First-principles data

Q: What does DFT (r2SCAN) give for the (110) surface plane of BaLa3 (P4/mmm, No. 123) (t_film = 7.9 Å)?
A: The theoretical band gap is 0.00 eV.

Task: estimate the hybrid DFT (HSE06) result for the V_W[0] defect in Ta2WCN2 (P1, No. 1) (supercell size: 36 atoms, reference: pure elements) (remark: doubtful: it includes the strain energy of another functional's geometry).
Answer: ΔEf 4.24 eV

Task: estimate the OFR2 result for antiperovskite Rb3AuO.
Answer: theoretical HOMO-LUMO gap 0.137 eV

Q: What does DFT (r2SCAN) give for the (100) surface plane of Ba4As2O (I4mm, No. 107) (t_film = 10.1 Å)?
A: The E_vac − E_CBM is 1.31 eV.

Q: What does vdW-DF-C09 give for the (100) surface plane of RhCu5 (Cmmm, No. 65) (t_film = 5.5 Å)?
A: The DOS within ~0.2 eV of EF is 0.760 states/eV per atom.

Q: What does BEEF-vdW give for the (311) surface of L12 Ni3Ge (Pm-3m) (5.3 Å film)?
A: The DOS within ~0.2 eV of EF is 1.022 states/eV per atom.

Task: estimate the r2SCAN+SOC result for the (010) surface of Zr2TiN2 (C2/m) (6.9 Å film) (remark: doubtful: it includes the strain energy of another functional's geometry).
Answer: surface energy 1.69 J/m2

Q: What does hybrid DFT (HSE06) give for the Ti_Al defect (site 3 of 7) in ordered Ga0.125Al0.875Sb (P3m1, No. 156) (1/21 substitution) (remark: doubtful)?
A: The theoretical largest gap near EF is 0.478 eV.

Q: What does DFT (LDA) give for Te substituting for Sb in Y4As3Sb (Cmmm) (1 in 4)?
A: The DOS within ~0.4 eV of EF is 0.146 states/eV per atom.

Task: estimate the vdW-DF2 result for the Na_Sr defect in Sr2Pt3Sn (R-3m, No. 166) (1/8 substitution) (remark: doubtful: it includes the strain energy of another functional's geometry).
Answer: substitution energy 0.79 eV

Task: estimate the PET-MAD-S 1.6 (machine-learned potential) result for the Si_i[0] defect in Mg2Si (P-62m, No. 189) (54-atom simulation cell, Mg-rich chemical potentials).
Answer: ΔEf 0.32 eV

Q: What does DFT (r2SCAN) give for the (10-10) surface of HfTiGe (P-62m) (6.1 Å film)?
A: The electron work function is 3.99 eV.

Q: What does mBEEF give for a neutral Sn vacancy in Sc2Zn2Sn (P4/mbm) (30-atom cell)?
A: The DOS within ~0.4 eV of EF is 0.563 states/eV per atom.

Q: What does hybrid DFT (HSE06) give for the (110) surface of RbK2P (Fm-3m) (16.8 Å film)?
A: The theoretical band gap is 0.80 eV.

Task: estimate the MS0 result for Na6OTe2 (P-3m1, No. 164) (remark: doubtful).
Answer: direction-averaged hole mass mh (harmonic mean) 1.080 m_e

Task: estimate the MS0 result for the (001) surface plane of Ti4Pd4Zn (I4/mmm, No. 139) (t_film = 7.6 Å) (remark: doubtful: it includes the strain energy of another functional's geometry).
Answer: surface energy 1.95 J/m2